Calculated properties

According to one-shot HSE06 on r2SCAN+rVV10 orbitals and geometries, a free-standing (112) film of 8 cation layers cut from tetragonal (P42/nmc) HfO2 (indexed on a 3.6 × 3.6 × 5.2 Å cell, with 2 × (O replaced by 2 F) on each face per 36 Å² cell) (remark: not checked against measurements; it may have no barrier to the lower form; only metastable; the k-mesh can miss a band edge) has an electron affinity (from the bulk band edge, face with the higher vacuum level) of 3.93 eV and an electron affinity (from the bulk band edge, face with the lower vacuum level) of 3.90 eV.
According to one-shot HSE06 on r2SCAN+rVV10 orbitals and geometries, a freestanding (101)-oriented tetragonal Hf0.5Zr0.5O2 (P42/nmc) thin film with a thickness of 8 cation layers (indexed on a 3.6 × 3.6 × 5.2 Å cell, Hf and Zr in alternate planes, in-plane lattice relaxed, with areas as cut, bare) (remark: not checked against measurements; the k-mesh can miss a band edge) has an electron affinity (from the bulk band edge, face with the higher vacuum level) of 2.51 eV and an electron affinity (from the bulk band edge, face with the lower vacuum level) of 2.26 eV.
According to r2SCAN+rVV10, a free-standing (112) film of 8 cation layers cut from tetragonal (P42/nmc) ZrO2 (indexed on a 3.6 × 3.6 × 5.2 Å cell, with 1 × (3 O replaced by 2 N) on each face per 37 Å² cell) (remark: not checked against measurements; it may have no barrier to the lower form; only metastable; the k-mesh can miss a band edge) has an electron affinity (from the bulk band edge, face with the higher vacuum level) of 1.54 eV and an electron affinity (from the bulk band edge, face with the lower vacuum level) of 1.36 eV.
At the HSE06 on r2SCAN+rVV10 geometries level, an unsupported 6-cation-layer slab model of the brookite TiO2 (100) surface (each surface loses 1 O per 28 Å² cell and gains 2 Cl per O lost, hkl referred to a 9.2 × 5.4 × 5.1 Å cell) (remark: not checked against measurements; the k-mesh can miss a band edge) shows an electron affinity (from the bulk band edge, mean of both faces) of 5.51 eV.
At the r2SCAN+rVV10 level, an unsupported w-ZnO(11-20) film (P6_3mc, 10 cation layers) (1 HF(ads) per side per cell, cell area 29 Å²) (remark: not checked against measurements; sensitive to the arrangement of H; the k-mesh can miss a band edge) shows an electron affinity (from the bulk band edge, mean of both faces) of 5.94 eV.